Simulation summary

InGaZnO₄ with an amorphous structure, In atom (neighbours O at 2.04, 2.07, 2.12, 2.14 and 2.20 Å; nearest metal Ga at 3.15 Å; 3.76 Å from the defect) at an O vacancy holding one H (charge 0; as H on metal; the missing O was bonded to 1 In, 2 Ga and 1 Zn; nearest metals Ga at 1.8 Å, Zn at 2.1 Å, In at 2.3 Å, Ga at 2.4 Å and In at 3.3 Å) | HSE06 on r2SCAN geometries (remark: a learned potential made the glass; it may ionize in a larger cell; this form is never the stable one in HSE06) | s-orbital spin population in the atom's PAW sphere: 0.004 electrons | p spin population ρ_p inside the atom's PAW sphere: 0.002 electrons | on-site d spin population (PAW sphere): 0.000 electrons